First-principles data

[PET-OMat-S (machine-learned potential)] Ta2NbCN2 [Amm2] (remark: without LO-TO splitting): highest Γ-point phonon frequency = 740 cm^-1
[rigid-ion Morse (force field)] hexagonal MgO2Zn [P-6m2, hexagonal], +2% biaxial strain in the (0001) plane, other dimensions held: E_strained − E_unstrained = 8.683 meV per atom, direction-averaged in-plane stress σ_ip (positive for tension) = 5.907 GPa